## MgPd2Sr2Zn in Ibam, #72
r2SCAN results
NN Pd–Zn separation: 2.63 Å
NN Mg–Pd separation: 2.70 Å
NN Sr–Pd separation: 3.17 Å

## GaW3 in Pm-3n, #223
r2SCAN results
interband imaginary permittivity ε″ at 3 eV: 25
interband imaginary permittivity ε″ at 5 eV: 17

## PdRh3Sn4 in Pm, #6
r2SCAN results
interband imaginary permittivity ε″ at 3 eV: 12
interband imaginary permittivity ε″ at 5 eV: 9.9

## F13Ti2 in P-1, #2
r²SCAN+rVV10 results
per-atom electron population of the occupied Ti(3d) states: 1.8
titanium 3d band centre (filled states only, Fermi level at zero): -2.47 eV
per-atom electron population of the occupied F(2p) states: 5.2
fluorine 2p band centre (filled states only, Fermi level at zero): -1.82 eV

## NdNiSi2 in Cmcm, #63
r2SCAN results
average interband ε₂ between 800 and 2500 nm: 19

## Al9CaIr2 in I4_1/amd, #141
r2SCAN results
reflectance at a wavelength of 450 nm: 55 %
reflectance at a wavelength of 550 nm: 58 %
reflectance at a wavelength of 633 nm: 57 %
reflectance at a wavelength of 650 nm: 57 %

## Hf4MnSb2 in I4/mcm, #140
r2SCAN results
per-atom electron population of the occupied Sb(5p) states: 3.7
antimony 5p band centre (filled states only, Fermi level at zero): -3.05 eV

## Cs2GeNaSb2 in Ibam, #72, Mössbauer signal from 121Sb nuclei
r²SCAN+rVV10 results
Sb Mössbauer shift δ (w.r.t. InSb): 0.22 mm/s
antimony nuclear quadrupole coupling e²Qq: 12.29 mm/s
antimony electric field gradient (V_zz): -28.0 ×10²¹ V/m²
EFG asymmetry parameter η at the Sb site: 0.49